Calculated properties

HSE06 on r²SCAN geometries gives a Ga atom (bonded to 5 O at 1.86 to 2.16 Å) in non-crystalline In-Ga oxide of metal composition In:Ga = 1:2 (quenched structure 3, no defects) (remark: such values missed their lab check; a learned potential made the glass) a ⁷¹Ga quadrupole coupling C_Q (eQV_zz/h) of 13.2 MHz.
rev-vdW-DF2//r²SCAN+rVV10 predicts that the etch step (*N)2(*NH)Si(OH) + H2O(g) + H2O(g) → (*N)(*NH)Si(OH)2 + *NH + H2O(g) (H2O breaking the Si-N back bond (to *N), with a second H2O as the proton's relay) on β-phase Si3N4 (0001) surface functionalized with OH at 6.0 groups/nm² and NH at 6.0 groups/nm² (in-plane cell area of 1.50 nm²) (remark: not checked against measurements; a better way to the gas may need less; the surface is metastable, as it has a lower form) has an E_des of the gaseous product of 0.43 eV.
HSE06 gives H_i near the SiO2/Si0.75Ge0.25(110) interface, Si0.75Ge0.25 strained to Si (in Si0.75Ge0.25, 9.5 Å from interface 2, bonds to 2 Si in charge state +1, to 1 Si in charge state -1) (remark: one site in one model; this method missed its lab check) a defect transition level (+1/-1) above EV of Si0.75Ge0.25 of 0.48 eV, an Ec − E(+1/-1), Si0.75Ge0.25 of 0.42 eV, a (+1/-1) charge transition level above the VBM of amorphous SiO2 of 4.32 eV and an energy from the +1/-1 transition level up to the amorphous SiO2 CBM of 3.15 eV.
HSE06 on r²SCAN geometries gives a Zn atom (bonded to 4 O; 3.77 Å from the defect) at interstitial H (charge +1; as a hydroxyl; nearest metals Zn at 2.3 Å, Ga at 2.5 Å, Ga at 2.6 Å, In at 2.6 Å and In at 2.9 Å) in amorphous In-Ga-Zn-O (In:Ga:Zn = 2:1:3) (remark: such values missed their lab check; a learned potential made the glass) a ⁶⁷Zn NMR quadrupolar coupling parameter C_Q of 20.9 MHz.
r2SCAN gives carbon at an interstitial site near the interface of nitrided SiO2 with the polar basal faces of 4H-SiC (0.6 Å into the amorphous SiO2 from interface 2, the C face, (000-1), of 4H-SiC against nitrided SiO2, bonded to 2 C at charge +2, bonded to 1 C + 3 Si at charge -2, Fermi level at the VBM of 4H-SiC, against graphite) (remark: one site in one model; its depth differs with its charge; not checked against measurements) an E^f (q = -2) of 8.36 eV.
HSE06 gives La on C's site in C (space group Fd-3m) (neutral, 1 unpaired electron) (remark: rough, as its electronic state depends on the k-points; the force constants are rough) a k_stretch(La–C) for the nearest C of 19.2 eV/Å² and a radial force constant kr between La and each of the 2nd to 4th closest neighbouring C atoms of 23.5 eV/Å².
RPBE//rev-vdW-DF2 predicts that the reaction Rh(MeCp)(chd)* → Rh(chd)* + (MeCp)* on Rh(211) precovered with 11.2 H per nm² (1.78 nm² cell, chd: 1,3-cyclohexadiene) (remark: the top lies below the separated reactants or products) has a transition-state energy relative to the gas-phase reactant of 0.79 eV.
BEEF-vdW on rev-vdW-DF2 geometries predicts that an ordered monolayer of the phosphonic acid C6H7O3P (R-PO(OH)2 → RPO3H* + ½ H2, R = phenyl) on bare Cu(110) substrate (molecular coverage 4.46 nm⁻², 2 per periodic cell) (remark: not checked against measurements; a thicker slab binds a little more weakly; a proton has passed between the heads, so the equation gives their average form) has an average reaction energy per adsorbate (uncoated surface and gas as reference, negative = favourable) of -1.53 eV.